Computed values

Formula & System & Functional & Remark & Average length of the stretching bonds [Å] \\
\hline
amorphous SiO₂ surface with 4.1 OH groups per nm² & band of the antisymmetric C-H stretch of CH3 bonded to C (2 modes per cell) at the reacting site before the step O-H* + O-Ru(EtCp)* → (O)2Ru* + EtCpH (earlier: Ru(EtCp)(dmpd) binds at O-H and loses dmpd as Hdmpd; dmpd = 2,4-dimethylpentadienyl), 1.5 nm² per periodic cell & PBEsol & one small patch, and a learned potential made the glass & 1.103 \\